| Crystal | Symmetry | Method | Result | experimental value |
|---|---|---|---|---|
| BaAg2GeS4 | I222 | r2SCAN | formation energy -0.93 eV per atom | - |
| rhombohedral Sr2ScSbO6 | R-3 | r2SCAN | density 5.58 g/cm³; energy above competing phases -93 meV/atom; cohesive energy 5.68 eV/atom | Sr2ScSbO6 (tetragonal): density 5.49 g/cm³ |